Simulation summary

Compound, Symmetry, Functional, Result
BaAgIBr2, C2/m, PET-OMat-S (machine-learned potential), "speed of sound (shear waves, polycrystal) 1.223 km/s; Debye temperature from elastic wave velocities 121.7 K"
HfZr2, P6/mmm, GGA-PBEsol, intrinsic resistivity at 300 K 29.5 μΩ cm
Li2Be2PBi, P4mm, r²SCAN, harmonic mean of the directional hole effective masses 0.242 m_e
Ti3Mo2Pt, P4/mmm, PET-OMat-S (machine-learned potential), bulk modulus K 175 GPa